Calculated properties

InLi₃Na₂O₄ [C2] by GAM (remark: doubtful: it includes the strain energy of another functional's geometry) → Li₅InO₄–Na₅InO₄ mixing energy (C2/m endmembers as reference) 30.83 meV atom⁻¹